DFT results

At the r²SCAN shifted to the HSE06 gap level, AgBiSeF2 [Cmcm] shows a long-wavelength refractive index of 2.29, a high-frequency dielectric constant of 5.25, a 589 nm refractive index of 2.44, a zero-frequency electronic birefringence Δn(0) of 0.254, an optical anisotropy Δn (589 nm) of 0.324 and an Abbe value of 11.

At the r²SCAN shifted to the HSE06 gap level, orthorhombic CuPbTe₂O₇ [No. 57] shows a long-wavelength refractive index of 2.10, a high-frequency dielectric constant of 4.40, a 589 nm refractive index of 2.16, a zero-frequency electronic birefringence Δn(0) of 0.154, an optical anisotropy Δn (589 nm) of 0.198 and an Abbe value of 22.

According to r²SCAN+U shifted to the HSE06 gap, NaTiF4 [Pbcn] has a long-wavelength refractive index of 1.46, a high-frequency dielectric constant of 2.14, a 589 nm refractive index of 1.47, a zero-frequency electronic birefringence Δn(0) of 0.047, an optical anisotropy Δn (589 nm) of 0.047 and an Abbe value of 55.

At the r²SCAN+rVV10 shifted to the HSE06 gap level, cubic RuFr₂Cl₆ [No. 225] shows a long-wavelength refractive index of 1.98, a high-frequency dielectric constant of 3.91, a 589 nm refractive index of 1.47, an energy at which direct absorption first reaches 1 per micrometre of 1.84 eV, a computed energy difference ΔE (absorption onset minus band gap) of 0.02 eV and an energy at which direct absorption first reaches 10 per micrometre of 1.85 eV.

According to r²SCAN+rVV10 shifted to the HSE06 gap, rhombohedral PaTlS₃ [No. 148] has a long-wavelength refractive index of 2.58, a high-frequency dielectric constant of 6.66, a 589 nm refractive index of 2.97, a zero-frequency electronic birefringence Δn(0) of 0.116, an optical anisotropy Δn (589 nm) of 0.179 and an energy at which direct absorption first reaches 1 per micrometre of 2.16 eV.

At the r²SCAN shifted to the HSE06 gap level, ZnP2S6 [C2/c] shows a long-wavelength refractive index of 2.41, a high-frequency dielectric constant of 5.81, a 589 nm refractive index of 2.55, a zero-frequency electronic birefringence Δn(0) of 0.127, an optical anisotropy Δn (589 nm) of 0.139 and an Abbe value of 14.

At the r²SCAN shifted to the HSE06 gap level, trigonal ZnRuBaH₆ [No. 149] shows a long-wavelength refractive index of 2.22, a high-frequency dielectric constant of 4.94, a 589 nm refractive index of 2.36, a zero-frequency electronic birefringence Δn(0) of 0.078, an optical anisotropy Δn (589 nm) of 0.114 and an energy at which direct absorption first reaches 1 per micrometre of 2.55 eV.

At the r²SCAN+rVV10 shifted to the HSE06 gap level, trigonal Ge₂Sb₂Se₅ [No. 164] shows a long-wavelength refractive index of 5.41, a high-frequency dielectric constant of 29.3, a 589 nm refractive index of 5.65, a zero-frequency electronic birefringence Δn(0) of 0.321, an optical anisotropy Δn (589 nm) of 1.747 and an energy at which direct absorption first reaches 1 per micrometre of 0.82 eV.

According to r²SCAN shifted to the HSE06 gap+SOC, rhombohedral CsIF₆ [No. 148] has a long-wavelength refractive index of 1.65, a high-frequency dielectric constant of 2.73, a 589 nm refractive index of 1.69, a zero-frequency electronic birefringence Δn(0) of 0.011, an optical anisotropy Δn (589 nm) of 0.008 and an Abbe value of 25.

According to r²SCAN+rVV10 shifted to the HSE06 gap, monoclinic Bi₃S₄Cl [No. 12] has a long-wavelength refractive index of 3.44, a high-frequency dielectric constant of 11.8, a 589 nm refractive index of 4.32, a zero-frequency electronic birefringence Δn(0) of 0.180, an optical anisotropy Δn (589 nm) of 0.678 and an energy at which direct absorption first reaches 1 per micrometre of 1.67 eV.

At the r²SCAN+rVV10 shifted to the HSE06 gap level, Rb2PtTeS [Imm2] shows a long-wavelength refractive index of 2.39, a high-frequency dielectric constant of 5.71, a 589 nm refractive index of 2.62, a zero-frequency electronic birefringence Δn(0) of 0.667, an optical anisotropy Δn (589 nm) of 0.944 and an energy at which direct absorption first reaches 1 per micrometre of 2.68 eV.

At the r²SCAN shifted to the HSE06 gap level, monoclinic In₅Tb₃S₁₂ [No. 11] shows a long-wavelength refractive index of 2.61, a high-frequency dielectric constant of 6.84, a 589 nm refractive index of 2.83, a zero-frequency electronic birefringence Δn(0) of 0.064, an optical anisotropy Δn (589 nm) of 0.097 and an energy at which direct absorption first reaches 1 per micrometre of 2.50 eV.